DFT results

Within r2SCAN+D3(BJ), a sheet of Hf2SSe3 in Pm, no. 6 (1L) is found to have a mean distance to the nearest neighbour of 2.600 Å, a height between the outermost atoms of 3.150 Å, a lattice constant a of 3.722 Å and a lattice constant b of 6.437 Å. The (11-20) surface of SiC2 in P-3m1 (5.8 Å film) was studied in PBEsol, where its mean distance to the nearest neighbour equals 1.572 Å, its distance between the film's outermost nuclei equals 4.437 Å and its shortest distance between two atoms equals 1.426 Å. The (010) surface of SnSiO4 in Cmmm (13.0 Å film) was studied in PBE, where its mean distance to the nearest neighbour equals 1.864 Å, its distance between the film's outermost nuclei equals 12.24 Å and its shortest distance between two atoms equals 1.760 Å. The (001) facet of Co-Cu-Al compound Co2CuAl in C2/c, no. 15 (d_slab = 8.3 Å) was studied in PBEsol, where its mean distance to the nearest neighbour equals 2.408 Å, its distance between the film's outermost nuclei equals 6.726 Å and its shortest distance between two atoms equals 2.347 Å. A sheet of VAsBr in P3m1, no. 156 (number of layers: 3) was studied in PBE+D3(BJ), where its mean distance to the nearest neighbour equals 2.510 Å, its height between the outermost atoms equals 15.52 Å and its mean spacing of the layers equals 6.115 Å. Within PBEsol, the (110) facet of NbAs2 (niobium arsenide) in C2/m, no. 12 (d_slab = 6.2 Å) is found to have a mean distance to the nearest neighbour of 2.603 Å, a distance between the film's outermost nuclei of 5.280 Å and a shortest distance between two atoms of 2.577 Å. The (010) surface of Fe2GeSi in Pmn21 (11.0 Å film) was studied in PBEsol, where its mean distance to the nearest neighbour equals 2.348 Å, its distance between the film's outermost nuclei equals 10.40 Å and its shortest distance between two atoms equals 2.252 Å. Within PBEsol, a (110)-oriented Cd2SSe surface in P4/mmm, no. 123 (d_slab = 5.5 Å) is found to have a mean distance to the nearest neighbour of 2.654 Å, a distance between the film's outermost nuclei of 3.249 Å and a shortest distance between two atoms of 2.573 Å. a (11-20)-oriented Zn2STe surface in P3m1, no. 156 (d_slab = 4.0 Å) was studied in PBEsol, where its mean distance to the nearest neighbour equals 2.324 Å, its distance between the film's outermost nuclei equals 2.857 Å and its shortest distance between two atoms equals 2.244 Å. The (100) surface of KAgTe in P4/nmm (7.1 Å film) was studied in PBEsol, where its mean distance to the nearest neighbour equals 2.955 Å, its distance between the film's outermost nuclei equals 5.140 Å and its shortest distance between two atoms equals 2.748 Å. The (010) facet of Co-Pd-Ni compound CoPdNi2 in C2/m, no. 12 (d_slab = 5.2 Å) was studied in PBE, where its mean distance to the nearest neighbour equals 2.421 Å, its distance between the film's outermost nuclei equals 4.106 Å and its shortest distance between two atoms equals 2.377 Å. The (010) surface of PtNiGe2 in P21/m (5.5 Å film) was studied in PBE, where its mean distance to the nearest neighbour equals 2.385 Å, its distance between the film's outermost nuclei equals 3.617 Å and its shortest distance between two atoms equals 2.328 Å.